First-principles data

Crystal & Symmetry & Method & Enthalpy of formation [eV/atom] \\
\hline
L12 NbIr3 & - & DFT-r2SCAN & -0.68 \\
RaHfF6 & #166 & DFT-r2SCAN & -4.14 \\
LaYAuGa & #216 & DFT-r2SCAN & -0.72 \\
Ba3AgAs4 & #71 & r²SCAN+rVV10 & -0.97 \\
ScHfPt2 & #63 & DFT-r2SCAN & -1.24 \\
La4Ni & #87 & DFT-r2SCAN & -0.08 \\
Mg4Au5Sb & #123 & DFT-r2SCAN & -0.45 \\
Cu2Si & #189 & DFT-r2SCAN & 0.03 \\